When the (100) surface of Bi₂Ba₄O (I4mm) (10.4 Å film) is calculated with DFT (r2SCAN), the ionization potential is 2.3 eV.
When Al₇AgLa₂ (P-4m2) is calculated with DFT (r2SCAN), the DOS within ~0.4 eV of E_F is 0.328 states/eV per atom.